Calculated properties

We ran HSE06+D3(BJ) on 4H-tin disulfide (pressurized to 4.5 GPa) and found that its calculated smallest valence-to-conduction band gap at the same k-point is 2.234 eV. Measurements on SnS2 (CdI2 type (C6), P-3m1) at ambient pressure find a smallest direct gap of 2.88 eV (direct transition, optical absorption).